According to GGA-PBEsol, CsBrCl2 (R-3m) has a directionally averaged hole effective mass (harmonic mean) of 1.972 mₑ, a Voigt–Reuss–Hill shear modulus of 6.59 GPa, a Young's modulus (Voigt–Reuss–Hill average) of 16.87 GPa, an elastic constant C11 of 23.12 GPa and an elastic constant C12 of 9.33 GPa. According to GGA-PBEsol, CdPbTeO6 (P312) (remark: doubtful) has a directionally averaged hole effective mass (harmonic mean) of 1.468 mₑ.